Computed values

Compound & System & Method & A_iso(¹³C) [MHz] & Anisotropic ¹³C HFC A_aniso (A∥ = A_iso + 2A_aniso) [MHz] & Integrated spin magnetization in the atom's Voronoi volume [electrons] \\
\hline
cubic diamond (C) & point defect Cl_{C}, charge -1, spin 1, about C2v symmetry, nucleus: C with 3 C at 1.48 to 1.49 Å and 1 Cl at 2.08 Å, with the most spin, mean of 2 alike & DD-PBE0 on HSE06 geometries & 84.4 & 32.2 & 0.529 \\